First-principles data

trigonal GaAlN2 in P3m1, (11-20) facet, 6.3 Å film | HSE06@PBE | ionization energy 6.75 eV
monoclinic CuGaSeTe in Cc | RPBE (remark: doubtful: it includes the strain energy of another functional's geometry) | formation energy from the elements -0.32 eV atom⁻¹
monoclinic Ti3ZrS8 in P2/m | LAK (remark: doubtful: it includes the strain energy of another functional's geometry) | formation energy from the elements -1.52 eV atom⁻¹
InGaN2 in P-4m2, Co substituting for Ga, under -2% of biaxial strain in the (001) plane, 1 in 8 | DFT-PBE | calculated E_LUMO − E_HOMO 0.000 eV
hexagonal In2GaAlO6 in P-6m2, neutral point defect Li(i), 30-atom cell | RPBE | calculated largest energy gap near the Fermi level 1.826 eV | calculated E_LUMO − E_HOMO 0.000 eV
tetragonal HfO2, (100) facet, 7.1 Å film | DFT-PBE | calculated band gap 3.71 eV [measured: bulk HfO2 (monoclinic, P21/c): band gap = 5.7 eV]
orthorhombic GeSi3 in Cmcm | DFT-PBEsol | calculated band gap 0.38 eV
orthorhombic Al2Se2ClBr in Pmm2, neutral point defect Se(Cl), under -1.2% of biaxial strain in the (001) plane (on the ordered crystal's own axes), 24-atom cell, from the pure elements | MACE-MPA-0+D3(BJ) (machine-learned potential) | formation energy 1.87 eV
MnCoF4, (100)-oriented slab, about 10 Å thick ({110} on the underlying tetragonal axes), with H for the outermost F | DFT (r2SCAN) | work function φ 4.25 eV
wurtzite SnC, (11-20) facet, 5.3 Å film, hydrogen-capped | DFT-PBEsol | ionization energy 5.00 eV
orthorhombic CSiO4 in C2221 | DFT-PBE | directionally averaged hole effective mass (harmonic mean) 2.001 m_0
rhombohedral LiBiTi2O6 in R3 | DFT (LDA) | formation energy from the elements -2.82 eV atom⁻¹